Simulation summary

| formula | space group | case | observed | method | theoretical energy gap [eV] |
|---|---|---|---|---|---|
| PdNb2Se6 | #12 | +1.5% biaxial strain in the (100) plane | - | OFR2 | 0.00 |
| Sc6SiC2I6 | #12 | - | - | HSE06+D3(BJ) | 0.76 |
| SrCaSCl2 | #10 | - | - | HSE06 | 4.71 |
| cobalt monoboride (CoB) | #187 | on the lattice of RuB | unstrained CoB (Pnma): band gap 0 eV (a metal, no gap) | HSE06 | 0.00 |
| C8H6F3NO | P-1 | at 4.5 GPa | - | GW (G0W0@HSE06) | 5.67 |
| sodium bisulfide (NaHS) | #39 | on the lattice of AgHS | - | LDA | 3.06 |
| InGa3Al4N2P6 | #8 | - | - | HSE06 | 0.00 |
| yttrium oxytelluride (Y2O2Te) | #139 | +2% biaxial strain in the (110) plane | - | HSE06 | 1.61 |